Within DD-RSH-CAM, Va_P in monoclinic Ba2MgGa2P4 [C2/m] (4i site at (0.48, 0, 0.23)) is found to have a (3+/+) defect level above the top of the valence band of 0.36 eV and a (3+/+) defect level below the bottom of the conduction band of 0.61 eV.